When the Ba₄Cu₂MgScO₅Te₂F (001) surface (space group P4/nmm) is calculated with r2SCAN+rVV10, the semi-local DFT ionization potential (IP) is 1.35 eV and the semi-local DFT electron affinity (EA) is -0.07 eV.

We ran r²SCAN on the (10-12) facet of NaSr₂(SO₄)(SeO₄)(OH) (space group P3₁21) and found that its ionization potential (IP) is 5.8 eV.

We ran r²SCAN on the (10-17) surface of Sc3InHfN5 (space group R3m) and found that its surface energy σ is 1.4 J m⁻².

When the (118) surface of TaNi7P2 (space group I4/mmm) (no spin) is calculated with r²SCAN, the electron work function is 5.0 eV.

We ran r²SCAN on ZnAlPS (space group Pca21) and found that its volumetric mass density is 3.22 g/cm^3, its formation energy with respect to competing phases is 6 meV/atom and its energy of cohesion is 3.72 eV/atom.

We ran r²SCAN on Th₂CuGa₂Si₃ (space group P3m1) and found that its total magnetic moment per atom is 0.0 μ_B/atom.

We ran r²SCAN on Be2GaGeSiN5 (space group C2) and found that its mean atomic volume is 9 Å^3/atom.

When CaY₄O₄TeF₄ (space group P4/mmm) is calculated with r²SCAN, the elastic shear modulus is 51 GPa and the Young's modulus of elasticity is 131 GPa.